crystal	symmetry	case	method	remark	result
cubic InIr₃	#221	-	rev-vdW-DF2	doubtful	mean Fermi velocity 3.152 10⁵ m/s
NiAg3	P4/mmm	-1.5% uniaxial strain along [110]	LDA	-	mean Fermi velocity 5.577 10⁵ m/s; energy relative to the unstrained cell 0.791 meV/atom; uniaxial stress, positive in tension -1.106 GPa